First-principles data

With r2SCAN meta-GGA, we obtain for Zn2Rh2Y (#127) a formation energy of -0.6 eV per atom.

With HSE06 hybrid DFT, we obtain for C16H24Mn2N2O10 (#2) a calculated electronic band gap of 4.5 eV.